Simulation summary

Crystal	Space group	Case	Theory	Remark	Result
Mg-doped antipolar orthorhombic Pbca Hf₀.₅Zr₀.₅O₂ with 3.12% Mg on the cation sites and 1.56% charge-compensating O vacancies on the O sites	-	on a (111) polar-phase template at -1% epitaxial strain, in its own energetically favored orientation, one Zr₁₆Hf₁₅MgO₆₃ quasirandom configuration	r²SCAN+rVV10	-	mean Bader net atomic charge on magnesium 1.77 e; mean Bader net atomic charge on hafnium 2.72 e; mean Bader net atomic charge on zirconium 2.69 e; mean Bader net atomic charge on oxygen -1.36 e
gas-phase reaction Mo(EtCp)2H2 + NH3 → Mo(EtCp)H2(NH2) + EtCpH	-	-	PBE0-D3(BJ)	-	imaginary frequency of the transition state (absolute value) 1214 cm-1; internuclear distance of the partially broken N-H bond in the activated complex 1.390 angstrom; internuclear distance of the partially broken Mo-C bond in the activated complex 3.031 angstrom; r‡(C···H), forming 1.302 angstrom; r‡(Mo···N), forming 2.136 angstrom
cleavage of the N(OH)–O bond in gas-phase HONO	-	parent molecule: nitrous acid	r²SCAN-D4//ωB97X-D3(BJ)	not checked against measurements	dissociation energy at 0 K 5.41 eV
F-adsorbed hcp Ru(112̄0) surface with one F adatom per surface cell	-	surface unit cell of area 80 Å²	LAK + Boltzmann transport	the same calculation in r2SCAN missed its lab check	diffusivity of surface scattering, 1 - p (0 if perfectly specular) 0.730; ⟨Δρ·d⟩ per surface, average over current directions, thick film 5.61 μΩ cm nm; thickness-normalized surface resistivity contribution, Δρ·t per surface, thick film, [0001] current direction 2.90 μΩ cm nm; thickness-normalized surface resistivity contribution, Δρ·t per surface, thick film, [11̄00] current direction 8.31 μΩ cm nm; diffuse scattering cross section per defect 6.8 Å²; added resistivity × thickness versus the clean surface, scaled to one defect per nm² 0.52 μΩ cm nm
amorphous InGaZnO₄ quenched at 3 K/ps	-	In atom (bonded to 6 O; 2.68 Å from the defect) at interstitial H (charge +1; as a hydroxyl; nearest metals Ga at 2.5 Å, Ga at 2.5 Å, In at 2.7 Å, In at 2.7 Å and In at 3.0 Å)	r2SCAN	not checked against measurements; a learned potential made the glass; without the cell's charged background, about 0.2 eV higher per unit of positive charge; with the core hole its sign may differ	initial-state chemical shift of the In 1s binding energy from its mean in the defect-free film -0.23 eV; In 1s BE shift (initial state only, same atom, defective minus pristine) 0.26 eV
gas-phase reaction Zr(SH)4 → Zr(SH)3 + SH	-	-	a collision-limit estimate on CCSD(T)//PBE0-D3(BJ)	not checked against measurements	log10 of the upper-bound first-order rate constant (s⁻¹) in the high-pressure limit at 200 °C -22.2; log10 of the upper-bound first-order rate constant (s⁻¹) in the high-pressure limit at 300 °C -15.1; log10 of the upper-bound first-order rate constant (s⁻¹) in the high-pressure limit at 400 °C -10.1
gas-phase dissociative ionization e⁻ + OsMe4 → OsMe3 + CH3⁺ + 2 e⁻	-	-	ωB97M-V//ωB97X-D3(BJ)	not checked against measurements	thermochemical reaction threshold ΔE(0 K) 12.65 eV
adsorbate-free Si(001)-(2×1)	-	reaction H2Se(g) → SeH* + H* (dissociative adsorption) at neighbouring atoms of two dimers in one row (bare Si and bare Si), 2.36 nm² surface cell	rev-vdW-DF2//r²SCAN+rVV10	not checked against measurements; a state with two lone dangling bonds may have a lower, spin-polarized form	reaction energy relative to the separated reactants -2.21 eV
the gas-phase reaction WCl5 + SiH(NH2)3 → WHCl4 + SiCl(NH2)3	-	second reactant: a molecular model of a hydride on nitride; surface modeled: silicon nitride	PW6B95-D3(BJ)//ωB97X-D3(BJ)	not checked against measurements; strong spin-orbit coupling is left out	298 K reaction enthalpy -26.8 kJ/mol
bare TiN(100)	-	reaction [C4H9S]* + RuO4 → [C4H9S]ORuO3* at a full inhibitor layer of butanethiol (bound by BuSH → C4H9S* + ½ H2; 5.6 per nm²), 1.78 nm² cell	optB88-vdW//r²SCAN+rVV10	not checked against measurements; other bonds change too; the reference layer relaxed to a lower form	reaction energy to the adsorbed products, relative to the separated reactants -2.16 eV
Cu(111) (clean surface)	-	H2 adsorbed on a full inhibitor layer of methanethiol (bound by MeSH → CH3S* + ½ H2; 6.1 per nm²), 1.48 nm² supercell	transition-state theory on optB88-vdW//r²SCAN+rVV10	r2SCAN+rVV10 missed its lab check on layers' densities and losses	150 °C rate constant for desorption as the intact molecule, as log10(k/s⁻¹) 12.9; 250 °C rate constant for desorption as the intact molecule, as log10(k/s⁻¹) 12.9; 350 °C rate constant for desorption as the intact molecule, as log10(k/s⁻¹) 12.9; 450 °C rate constant for desorption as the intact molecule, as log10(k/s⁻¹) 12.8
isolated system of two neutral germanium atoms	-	interaction energy as a fraction of the bare internuclear repulsion, lowest state identified	scalar-relativistic r²SCAN	not checked against measurements	screening function Φ(R = 1.2 Å) 0.00317; screening function Φ(R = 1.3 Å) 0.00212; screening function Φ(R = 1.4 Å) 0.00138; screening function Φ(R = 1.5 Å) 0.000837; screening function Φ(R = 1.6 Å) 0.000449; screening function Φ(R = 1.8 Å) -2.43e-05
reaction NbH3Cp2* → NbH2Cp2* + H* on Si-terminated NbSi2(10-12) precovered with 4.9 I per nm²	-	surface cell area 2.05 nm²	harmonic transition-state theory on rev-vdW-DF2	this method missed its lab check on clean surfaces' barriers; the barrier may be far too high, as the path may not begin at the reactant's lowest pose; the layer rearranges into a higher form than its reference, and a lower one may exist; may be too fast, as any rise to the separated fragments isn't counted	log10(reaction probability per collision from the gas) at 300 °C, site blocking by the layer ignored -12.5
transition-state structure for the Si(CH₃)₃(N(SiH₃)₂) + HCl channel of the gas-phase SiCl(CH₃)₃ + SiH₃NHSiH₃ reaction	-	singlet path; second reactant: a molecular model of an imide bridge; surface modeled: silicon nitride	ωB97X-D3(BJ)	-	interatomic distance R(H-Cl) of the incipient bond 2.11 angstrom; H–Cl Mayer bond order (forming bond) 0.12
single gas-phase pair of neutral Mg and Mo atoms	-	lowest-energy state found, with respect to the isolated atoms	scalar-relativistic CCSD(T)	not checked against measurements; less sure, as one determinant describes the pair poorly	E_int at R = 0.8 Å 215.8 eV; E_int at R = 1.8 Å 5.385 eV
gas-phase reaction SeF2 + H2O → SeF(OH) + HF	-	-	transition-state theory on CCSD(T)//PBE0-D3(BJ)	not checked against measurements; the barrier from the reactants' complex may be much higher	lg(k′/s⁻¹) at 200 °C and 100 Pa coreactant partial pressure, pseudo-first-order -10.1; lg(k′/s⁻¹) at 300 °C and 100 Pa coreactant partial pressure, pseudo-first-order -7.8; lg(k′/s⁻¹) at 400 °C and 100 Pa coreactant partial pressure, pseudo-first-order -6.3
(211) twin boundary of C11b WSi₂ with an interstitial H atom	-	0.85 nm² per solute atom	RPBE	not checked against measurements	lowest segregation energy relative to an interstitial site in bulk WSi₂ (negative = favored) -0.80 eV
dissociative attachment process e + MoO₂I₂ → O + MoOI₂⁻ in the gas phase	-	-	PBE0-D3(BJ)//ωB97X-D3(BJ)	not checked against measurements	thermochemical reaction threshold ΔE(0 K) 3.61 eV
TaC (tantalum(IV) carbide)	Fm3̄m	interstitial H diffusion	PBEsol on rescaled r²SCAN geometries	not checked against measurements	Em (3D diffusion, without ZPE) 0.27 eV; Em for 3D diffusion (incl. r2SCAN ZPE) 0.14 eV
fifth transition state in the aqueous cleavage of the Si-O bond of SiF3-OGe(OH)3 (a cluster model of SiGe's oxide) by water (helped by H3PO4)	-	3 further explicit waters, etchant at 1 mol/L, associative path; at this point: H transfer	B3LYP-D4/C-PCM	-	length of the Si–O bond to the leaving group 1.814 angstrom; absolute value of the imaginary frequency 288 cm-1
α-quartz silicon(IV) oxide	-	Ir-for-Si substitution (Ir_{Si}), spin magnetic moments of 0 and 1 μB in charge states +1 and 0, respectively, metastable in charge state 0	r2SCAN	such barriers missed their lab check, and real ones can be far lower	Eb,p (classical, CC diagram, q = 0 before capture) 0.16 eV; Marcus-theory energy barrier to hole capture, initial charge 0 0.07 eV
hydroxylated MgO(111), with 13.1 bridging OH per nm²	-	band of the umbrella of CH3 bonded to Si (3 modes per cell) at the reacting site after the step O-H* + SiMe3(NMe2) → O-SiMe3* + HNMe2, cell area 0.9 nm²	PBEsol	such values missed their lab check in r2SCAN+rVV10; the product may have lower forms	intensity-weighted centroid of the harmonic frequencies 1189 cm-1
3C-carborundum	F4̄3m	O-for-C substitution neighboring the C vacancy (O_{C}–V_{C}), 3C polytype, charge +1, spin 1/2, about Cs symmetry, nucleus: Si with 4 C at 1.88 to 1.91 Å, 3.06 Å from the atom with the most spin, mean of 2 alike	PBEsol on HSE06 geometries	-	Voronoi atomic spin population ρ 0.009 electrons
Ta_Sc at the Σ5 (210)[001] STGB in L1₂ Al₃Sc	-	1.12 nm² per solute atom	RPBE	not checked against measurements	E_seg,min (from a substitutional site in bulk Al₃Sc, negative if bound) -0.14 eV
gaseous GeCl3(OPh)	-	name: trichloro(phenoxy)germane	ωB97M-V//ωB97X-D3(BJ)	-	positive-ion energy change on relaxing from the neutral's geometry -0.65 eV; anion relaxation energy (E_relaxed − E_neutral geometry) -1.46 eV
B20 ruthenium monosilicide	-	B interstitial (Bᵢ), at the chemical-potential limit giving the lowest formation energy, Δμ(B) = -0.06 eV (elemental reference)	r²SCAN with HSE06 band edges	an unsure finite-size correction; a lower state may be missing; not checked against measurements	E_f(q = +3, EF = E_VBM) 1.43 eV; formation energy (EF = Eg/2) 2.54 eV
cleavage of the Si–O bond in the Hf silicate model cluster Si(OH)₃-OHf(OH)₃ by aqueous OH⁻	-	1 M etchant, 3 more waters treated explicitly, associative channel	B3LYP-D4/C-PCM	this method missed its lab check; the metal has fewer neighbors than in many solids, so may react far more easily than its film; the metal may hold too few waters; forms with a further bridge, which can be much lower, were left out	increase in Gibbs energy at 25 °C across the pair of points setting the barrier in ωB97M-V 91.2 kJ/mol
O at 3.4 atoms per nm² sandwiched by CsCl-type NiAl(110) on either side	-	bottom layer named first, in-plane close-packed directions parallel	RPBE	the same calculation in r2SCAN missed its lab check; an idealized interface	W_sep (weakest cleavage plane) 2.24 J/m²
wurtzite ZnO	P63mc	N on O's site, charge -1	PBEsol	-	N-Zn bond length (4 nearest Zn atoms) 1.90 angstrom; N–Zn stretching force constant for the 4 nearest Zn neighbors 10.3 eV/Å²
Si DB with Si_2O backbonding near the HfSiO₄/Si(001) interface	-	0.7 Å into the silicon from its upper (001) interface with HfSiO₄ (interface 1)	HSE06	one site in one model; this method failed its lab check	vertical CTL (+1 → 0) referenced to the Si VBM 0.89 eV; Franck-Condon relaxation energy in charge state 0 after the vertical transition from +1 0.52 eV; vertical CTL (0 → +1) referenced to the Si VBM -0.12 eV; Franck-Condon relaxation energy in charge state +1 after the vertical transition from 0 0.48 eV; mass-weighted displacement ΔQ between charge states +1 and 0 4.3 amu^½ Å
a-Ta₂O₅ functionalized with OH at 4.7 groups/nm²	-	-	HSE06 ΔSCF on r²SCAN+rVV10 geometries	its lab check passed, but had no case like this; one small patch, and a learned potential made the glass; the surface is metastable, as it has a lower form; its calibration, in a metal, may not carry over	Ta 4f7/2 binding energy (interior line, about 6 Å deep, referenced to the vacuum level, calibrated to one measured line) 31.19 eV
amorphous In₂O₃	-	O atom (bonded to 3 In; 3.68 Å from the defect) at an O vacancy (charge 0; the missing O was bonded to 3 In; nearest metals In at 1.7 Å, In at 2.1 Å, In at 2.3 Å, In at 3.3 Å and In at 4.0 Å)	r2SCAN	not checked against measurements; a learned potential made the glass; the structure isn't a minimum in HSE06; it may ionize in a larger cell; with the core hole its sign may differ	initial-state chemical shift of the O 1s binding energy from its mean in the defect-free film -0.06 eV; O 1s BE shift (initial state only, same atom, defective minus pristine) 0.05 eV